DFT results

Crystal	Theory	Shortest C–Ta bond length between adsorbate and surface [angstrom]	Shortest H–Ta bond length between adsorbate and surface [angstrom]	C-C bond length of the adsorbed species [angstrom]	C–H bond distance in the adsorbate [angstrom]
CH₃C(CH₃)CH₃(ads) on nitrogen-terminated ε-TaN(10-11)	rev-vdW-DF2	2.33	2.04	1.53	1.16